First-principles data

Q: What does r2SCAN+rVV10 give for a surface Si atom (bonded to 3 Co and 3 Si, and to B of the adsorbate; level with the adsorbate-free surface's top heavy atom) beside intact adsorbed BH3 on adsorbate-free CoSi2(111) cut to expose an intact Si-Co-Si sandwich layer (adsorption density 0.91 nm⁻²)?
A: The Si-Co bond length (min) is 2.27 Å, the longest Si-Co bond distance is 2.34 Å, the lower end of the Si–Si bond-length range is 2.58 Å, the d_max(Si–Si) is 2.61 Å and the d(Si–B_ads) is 2.04 Å.

Q: What does GGA-PBEsol give for cobalt at a coherent Σ3 (111)[1-10] twin boundary in face-centered cubic iridium (replacing Ir, 5.21 solute atoms per nm²)?
A: The m_Co, magnetic moment of the Co solute is 1.28 μB.

Task: estimate the r2SCAN+rVV10 result for a top Cu atom (originally bonded to 3 I) carrying 2 py (py = pyridine) on CuI surface with (110) orientation (surface area of 1.52 nm² per cell) (remark: a state may be metastable; crowded by its periodic images; includes a rearrangement of the surface).
Answer: Cu Bader charge 0.57 e, Σq_Bader over the ligands 0.07 e, outward atomic displacement of Cu 2.23 Å, shortest bond distance from the Cu atom to the surface 2.65 Å and number of unbroken bonds between the Cu atom and the surface 2

Q: What does LAK on r2SCAN geometries give for an O atom (bonded to 1 In, 2 Ga and 1 Zn; 2.82 Å from the defect) at interstitial H (charge -1; as H on metal; nearest metals In at 1.9 Å, In at 2.1 Å, Ga at 2.8 Å, In at 3.0 Å and Ga at 3.0 Å) in amorphous mixed oxide of indium, gallium and zinc in the atomic proportions 1:4:1 (remark: such values missed their lab check; a learned potential made the glass; usually not the lowest form at this charge; the sign means little, as η is near 1)?
A: The ¹⁷O NMR quadrupolar coupling parameter C_Q is -3.07 MHz.

Task: estimate the RPBE on rescaled r2SCAN geometries result for the substitutional Mn-Mn pair on Mo sites in Mo [Im-3m, no. 229] (supercell of 108 sites, pair 4.48 Å apart on sites 4.46 Å apart with 2 host neighbours in common, moments aligned parallel) (remark: the same calculation in r2SCAN missed its lab check on indium's pairs in Cu and Ag; the functionals find different magnetic states).
Answer: binding energy of the complex (positive if association is favoured) -0.015 eV

Q: What does r2SCAN+rVV10 give for the reaction La* + SiF4(g) → [1 Si in La's place, with 1 F adsorbed]* + LaF3(g) at a top La atom (originally bonded to 6 O) on adsorbate-free hexagonal La2O3(0001) surface (surface area of 1.20 nm² per cell) (remark: not checked against measurements)?
A: The ΔE_rxn of the conversion is 0.78 eV.

Q: What does harmonic transition-state theory on optB88-vdW//rev-vdW-DF2 give for the fragmentation of surface-bound Al(CH3)3 into Al(CH3)2 and CH3 adsorbates on Al-terminated Al3Ta(110) after preadsorption of 8.6 × 10¹⁴ Cl atoms/cm² (in-plane cell area 1.4 nm²) (remark: the same calculation in rev-vdW-DF2 missed its lab check on clean surfaces' barriers; the surface itself rearranges; the layer rearranges into a lower form than its reference; the layer has a lower arrangement that the search missed; counts from the reactant's rearranged layer; the top may be too high, as its layer is in a higher form than the reactant's; may include a further rebuilding of the surface; only an estimate, as no saddle converged)?
A: The decadic logarithm of the forward rate coefficient in s⁻¹ at 200 °C is 2.3, the decadic logarithm of the forward rate coefficient in s⁻¹ at 300 °C is 3.8 and the decadic logarithm of the forward rate coefficient in s⁻¹ at 400 °C is 4.9.

Task: estimate the RPBE//rev-vdW-DF2 result for CH3CH(CH3)NCCH2 adsorbed on η2-CuAl(001) terminated by Al and Cu (axes b < c < a) (remark: the same calculation in rev-vdW-DF2 missed its lab check).
Answer: adsorption energy E_ads (negative = bound) -1.51 eV and reaction energy to form it from the gases CH4, NH3 and H2 5.27 eV

Q: What does LDA on r2SCAN+rVV10 geometries give for an M-phase (P21/c) Hf0.5Zr0.5O2 (001) film with 6 layers of metal ions and vacuum on both sides (Hf and Zr alternating by plane, 2×1 in-plane cell, bare surfaces, substitutional Sm on Hf (2) and O vacancies (1) per 53 Å² cell, dopants in the middle of the film) (remark: not checked against measurements; includes a rearrangement of a face; its sign can depend on which middle layer the dopants took)?
A: The doping-induced change in the work function difference between faces (initially higher vacuum-level face minus initially lower) is -0.53 eV.

Q: What does transition-state theory with Eckart tunneling on PW6B95-D3(BJ)//ωB97X-D3(BJ) give for the gas-phase ligand exchange SiH3N(CH3)2 + CH3CH2OH → SiH2(N(CH3)2)(OCH2CH3) + H2 (remark: the same calculation in ωB97M-V missed its lab check on rates)?
A: The log₁₀ of the rate coefficient in cm³ molecule⁻¹ s⁻¹ at 100 °C in the high-pressure limit is -30.2, the log₁₀ of the rate coefficient in cm³ molecule⁻¹ s⁻¹ at 200 °C in the high-pressure limit is -27.1, the log₁₀ of the rate coefficient in cm³ molecule⁻¹ s⁻¹ at 300 °C in the high-pressure limit is -25.1 and the log₁₀ of the rate coefficient in cm³ molecule⁻¹ s⁻¹ at 400 °C in the high-pressure limit is -23.6.

Q: What does harmonic transition-state theory on optB88-vdW//rev-vdW-DF2 give for H atom transfer from adsorbed CH3CCH to the Al-terminated Ni2Al3(10-11) surface, leaving CH3CC* (remark: the same calculation in rev-vdW-DF2 missed its lab check on barriers)?
A: The decadic logarithm of the forward rate coefficient in s⁻¹ at 200 °C is -0.9, the decadic logarithm of the forward rate coefficient in s⁻¹ at 300 °C is 1.7, the decadic logarithm of the forward rate coefficient in s⁻¹ at 400 °C is 3.4, the log10 of the reverse rate constant in s⁻¹ at 300 °C, per site at unit coverages is 4.1 and the log10 of the reactive sticking probability at 300 °C is 0.0.

Q: What does r2SCAN molecular dynamics give for one impact of a neutral 15 eV Ar atom on bare MgO(100) surface (incident along the normal, aimed at a point 0.1 Å from the highest Mg atom, on a line that passes 0.10 Å from Mg at the top and 0.09 Å from O 2.1 Å below the top, slab at 0 K, depths below the host's highest atom, negative above it) (remark: the total energy wasn't well conserved; one trajectory, not a mean)?
A: The Ek(projectile) at t = 1.3 fs is 15.03 eV, the Ek(projectile) at t = 8.9 fs is 15.07 eV, the Ek(projectile) at t = 16.5 fs is 15.05 eV, the Ek(projectile) at t = 24.2 fs is 14.21 eV, the Ek(projectile) at t = 34.6 fs is 3.72 eV and the Ek(projectile) at t = 75.4 fs is 1.18 eV.

Task: estimate the DD-r2SCAN result for an indium-site vacancy neighboring a magnesium-on-indium substitution in c-In2O3 (most stable configuration of each charge state) (remark: not checked against measurements).
Answer: acceptor ionization energy (0/-) 1.97 eV, pressure coefficient of ε(0/-1) − EV -13 meV/GPa and d(EC − ET)/dp, 0/-1 level 49 meV/GPa

Q: What does PBEsol ΔSCF on r2SCAN+rVV10 geometries give for a surface Pd atom (bonded to H and 9 Pd, and to Cl of the adsorbate; 0.1 Å above the adsorbate-free surface's top heavy atom) beside reacted HCl (split into Cl (on Pd) and H (on Pd)) on uncovered (111) face of palladium (adsorption density 0.95 nm⁻²) (remark: other products may be lower)?
A: The BE(Pd 3d5/2) relative to the Fermi edge with single-line experimental calibration is 335.08 eV and the XPS chemical shift of Pd 3d5/2 from the substrate component is -0.01 eV.

Task: estimate the r2SCAN+rVV10 on rev-vdW-DF2 geometries result for an ordered monolayer of the phosphonic acid C4H11O3P (R-PO(OH)2 → RPO3* + H2, R = butyl) on clean Ta(110) single-crystal surface (remark: this kind of calculation missed its lab check).
Answer: packing density with the lowest energy per molecule among 3.72, 4.35 and 5.21 3.72 molecules/nm²

Q: What does r2SCAN+rVV10 give for a (110) superlattice of perovskite BaTiO3 and BaSnO3 (2 and 2 cation planes in turn, stress-free, space group Pma2) (remark: not checked against measurements)?
A: The max. O displacement from ideal site is 0.08 Å.

Task: estimate the rev-vdW-DF2 on r2SCAN+rVV10 geometries result for the reaction Si-O + H2 → Si-H + H-O of one molecule with one Si-O bond in amorphous phase of ZrSiO4 (for one representative 1.64 Å Si–O bond, attacked Si coordinated by 4 O, leaving O by 2 Si, Si–O–Si angle 120°) (remark: not checked against measurements; a learned potential made the glass; the search is unsure in glasses with a metal).
Answer: insertion energy of the intact molecule from the gas phase to a site beside the bond in the empty glass 0.11 eV

Task: estimate the LDA result for perovskite BaSnO3 ((111) film at +2% biaxial strain, space group R-3c, pseudocubic axes a ≤ b ≤ c) (remark: the same calculation in r2SCAN+rVV10 missed its lab check; functionals give different space groups; r2SCAN+rVV10 missed a lab check of how strain shifts anatase's soft mode).
Answer: proportion of the ionic dielectric response along a arising from the soft phonon 0.26 and relative contribution of the soft mode to the lattice dielectric constant along b 0.26

Q: What does r2SCAN-D4/SMD//B3LYP-D4 give for the Si-Si bond-breaking attack of OH⁻(aq) on the SiH(SiH3)2-SiH3 cluster model of silicon (6 additional explicit water molecules, 1 M etchant, associative mechanism) (remark: this method missed its lab check)?
A: The Gibbs free energy of the product complex relative to the separated reactants at 25 °C is -53.1 kJ/mol.

Q: What does r2SCAN+rVV10 give for a parallel bilayer of CdI2-type ZnBr2 on SnSe2 in AbC BcA stacking (stacking order: bottom → top, anions: uppercase, in-plane lattices: strained to match) (remark: not checked against measurements)?
A: The computed VBM–CBM gap is 1.0 eV.

Q: What does RPBE on rescaled PBEsol geometries give for the open step along [11-2] on the Ti-ended (111) surface of TiN [Fm-3m] (unreconstructed, one layer high, from the vicinal (243) surface with terraces 8.9 Å wide, second lowest-energy edge termination in PBEsol at midway chemical potentials, whose least coordinated atom is Ti with 2 neighbours, stoichiometric) (remark: the same calculation in r2SCAN+rVV10 missed its lab check; the unreconstructed terrace may be unstable against steps)?
A: The step formation energy E_step per unit cell along the step is 458 meV and the step formation energy β per unit length is 87.3 meV/Å.

Task: estimate the DD-PBE0 on HSE06 geometries result for Bi on Si's site in diamond cubic Si [Fd-3m] (charge 0, spin 1/2, about Td symmetry, nucleus: Si with 4 Si at 2.36 Å, 4.48 Å from the atom with the most spin, mean of 6 alike) (remark: the cell is far too small for this state; the isotropic part lacks core polarization).
Answer: Si-29 contact hyperfine constant -24.6 MHz and anisotropic ²⁹Si hyperfine constant b (A∥ = a + 2b) 0.09 MHz

Task: estimate the r2SCAN+rVV10 result for the etch step *Al + *OH + HF(g) + HF(g) → *Al-F + HF(g) + H2O(g) (HF turning OH into H2O, with a second HF as the proton's relay) on hydroxylated α-Al2O3(0001), with 15.3 bridging OH per nm² (1.37 nm² cell) (remark: not checked against measurements; a barrierless path may exist; a higher saddle may lie on the way; a lower path may exist; a surface atom is also pulled from its site; the saddle covers only a later part of the step).
Answer: activation barrier relative to the adsorbed state 1.66 eV and transition-state energy relative to the separated reactants -0.02 eV

Q: What does ωB97X-D3(BJ) give for gaseous Ti(NH2)2Cl2?
A: The electric dipole moment is 3.65 D.